DFT-PBEsol predicts that N substituting for O (5-fold site) in Ca6TiO8 [Fm-3m] (12.5% N) has a total magnetic moment per cell of 1 μB.
HISS+SOC predicts that the (010) surface of In3BiSe [P21/m] (8.9 Å film) has an ionization potential (IP) of 4.51 eV.
DFT-HSE06 predicts that the (100) face of CsAlH₂ [Cmcm] (8.9 Å film) has a calculated VBM–CBM gap of 0.35 eV.
DFT-r2SCAN predicts that a neutral Tl vacancy in RbTlClBr [P4/mmm] (32-atom cell) has a mean outward displacement of first-shell atoms from the defect site of 0.307 Å and a maximum host-atom displacement Δr_max of 0.406 Å.
PET-OMat-S (machine-learned potential) gives neutral antimony on the aluminum site in Zr₅AlSb₃ [P6₃/mcm] (36-atom cell, from the pure elements) an E_form of 0.00 eV.
HISS+SOC predicts that the (010) surface of SnPtO4 [Cmmm] (9.9 Å film) has an EA of 6.42 eV.
DFT (LDA) predicts that the (112̄0) face of La₂NiCuO₆ [R3̄] (8.2 Å film) has an electron work function of 6.04 eV.
mBEEF predicts that an ultrathin sheet of CrPO₅ has a largest on-site spin moment of 1.150 μB.
rMS-RPBEl predicts that a neutral vacancy on the arsenic sublattice (site 2 of 2) in Sc₈GeAs₅ [I4̄] (28-atom cell, from the pure elements) (remark: doubtful: it includes the strain energy of another functional's geometry) has an E_form of 3.61 eV.
DFT (LDA) gives the (112̄0) face of Au₂AgZn [R3̄m] (8.6 Å film) (remark: doubtful: it includes the strain energy of another functional's geometry) a surface formation energy of 1.64 J m⁻².
DFT (LDA) gives KLi₂As [Pmmn] a volume of 21.6 A^3/atom.
r2SCAN-L predicts that a (111) film of TiRh3 (about 13 Å thick) has an electron work function of 4.61 eV.
r2SCAN+SOC gives the (311) surface of Pd3In [Pm-3m] (6.0 Å film) a near-Fermi-level density of states (DOS, window half-width ≈ 0.2 eV) of 0.566 states/eV per atom.
vdW-DF predicts that a neutral vacancy on the nitrogen sublattice (3-fold site) in LiSr₂Fe₂N₃ [C2/c] (32-atom cell, from the pure elements) (remark: doubtful: it includes the strain energy of another functional's geometry) has an E_form of 3.18 eV.
MACE-MPA-0 (machine-learned potential) gives a titanium dopant on a hafnium site in HfZr₂MoN₄ [P3m1] (1 in 4) a substitution energy of 0.14 eV.
DFT-HSE06 predicts that a bismuth dopant on an yttrium site (8-fold site) in Y₅Ge₃ [P6₃/mcm] (1 in 20) has a substitution energy of 1.93 eV.
HISS predicts that Fe₂Co₃Pd₃ [P3m1] has a near-Fermi-level density of states (DOS, window half-width ≈ 0.4 eV) of 0.289 states/eV per atom, a spin polarisation near the Fermi level of -31.37 % and a largest on-site spin moment of 3.486 μB.
DFT-HSE06 gives Ge₂C [I4₁/amd] a near-Fermi-level density of states (DOS, window half-width ≈ 0.2 eV) of 0.051 states/eV per atom.
DFT-HSE06 predicts that a neutral vacancy on the manganese sublattice (7-fold site) in manganese selenide (MnSe) [R3̄m] (24-atom cell, Se-rich) (remark: not the ground state; doubtful: it includes the strain energy of another functional's geometry) has an E_form of -0.48 eV.
DFT-r2SCAN predicts that the (100) face of indium phosphide (InP) [P4₂/mnm] (17.9 Å film) has a surface formation energy of 0.47 J m⁻². As measured, InP (F-43m) has a surface energy of 0.86 J/m² (single crystal, (110) face, indentation bend fracture).
DFT-PBEsol predicts that a neutral vacancy on the titanium sublattice in TiTa₅Pt₂ [P4̄m2] (32-atom cell, from the pure elements) has an E_form of 3.27 eV.
DFT-r2SCAN gives an indium dopant on a gold site in Sc₂AuAg₃ [P4mm] (1 in 4) a near-Fermi-level density of states (DOS, window half-width ≈ 0.4 eV) of 0.314 states/eV per atom.
DFT-PBEsol gives LaAlOSe2 [C2/m] a unit-cell parameter a of 11.45 Å, a b lattice parameter of 3.875 Å, a cell parameter along the c axis of 8.398 Å, a D_calc of 6.060 g/cm^3, an average nearest-neighbour interatomic distance of 2.322 Å and a conventional unit-cell parameter β of 90.47 °.
DFT-r2SCAN predicts that a cobalt dopant on an aluminum site (6-fold site) in Nb₆Al₇ [R3̄m] (1 in 28) has a near-Fermi-level density of states (DOS, window half-width ≈ 0.4 eV) of 0.540 states/eV per atom.
DFT-HSE06 predicts that the (110) face of Nb₄Mo [I4/m] (15.4 Å film) has a near-Fermi-level density of states (DOS, window half-width ≈ 0.2 eV) of 0.857 states/eV per atom.
DFT-PBEsol gives a gallium dopant on an aluminum site (14-fold site) in FeAl₂ [Fd3̄m] (1 in 16) (remark: doubtful) a largest on-site spin moment of 0.623 μB.
DFT-r2SCAN gives Sb substituting for Te (site 6 of 7) in Mg2Cd5Te7 [R3m] (1 in 21) a unit-cell parameter a of 4.612 Å, a cell parameter along the c axis of 79.31 Å, an average nearest-neighbor distance at the 4-coordinate dopant site of 2.776 Å and an atomic volume change ΔΩ/Ω_0 of -0.140 %.
vdW-DF gives the (100) surface of Ir3Zn [I4/mmm] (3.8 Å film) an electron work function of 4.63 eV.
DFT-PBEsol predicts that weberite-type La₃NbO₇ [Pnma] has a calculated largest energy gap near the Fermi level of 2.991 eV and a calculated ε(lowest unoccupied) − ε(highest occupied) of 2.991 eV. When La3NbO7 (phase not stated) is measured, the band gap is 3.9 eV (powder).
TASK predicts that P substituting for Mo in scheelite-type BaMoO4 [I41/a] (1 in 4) has a total magnetic moment per cell of 0.999 μB and a largest on-site spin moment of 0.224 μB.
DFT-r2SCAN gives the (110) face of FeRhAl₂ [P4/mmm] (8.2 Å film) a net magnetization of 0.57 μB/atom.
DFT-PBEsol gives a rhodium dopant on a vanadium site in rutile vanadium dioxide [P4₂/mnm] (1 in 8) a near-Fermi-level density of states (DOS, window half-width ≈ 0.4 eV) of 0.501 states/eV per atom, a spin polarisation near the Fermi level of 60.64 %, a total magnetic moment per cell of 5.451 μB and a largest on-site spin moment of 0.785 μB.